orthorhombic SnBa₂OS₃ [Immm]; HSE06 (remark: without LO-TO splitting); highest-frequency Γ mode without LO–TO splitting 492 cm⁻¹
tetragonal GaAu₂Y₃ [P4/mmm]; PET-OMat-S (machine-learned potential) (remark: without LO-TO splitting); highest-frequency Γ mode without LO–TO splitting 153 cm⁻¹
cubic AlLa₃O [Pm-3m]; PBEsol+D3(BJ) (remark: without LO-TO splitting); highest-frequency Γ mode without LO–TO splitting 399 cm⁻¹
monoclinic In₄NSbPAs [Cm], uniaxial strain ∥ [010]: +0.75%; GGA-PBEsol (remark: without LO-TO splitting); highest-frequency Γ mode without LO–TO splitting 489 cm⁻¹
cubic SnCu₄Zr [F-43m]; GGA-PBEsol (remark: without LO-TO splitting); highest-frequency Γ mode without LO–TO splitting 296 cm⁻¹
tetragonal Cd₄BeSe₅ [I-4], at 2 GPa; r²SCAN (remark: without LO-TO splitting); highest-frequency Γ mode without LO–TO splitting 463 cm⁻¹
orthorhombic PdRb₂Se₂ [Immm]; r²SCAN (remark: without LO-TO splitting); highest-frequency Γ mode without LO–TO splitting 229 cm⁻¹
rhombohedral Cu₆As₂O₆SeS [R3]; GGA-PBEsol (remark: without LO-TO splitting); highest-frequency Γ mode without LO–TO splitting 1036 cm⁻¹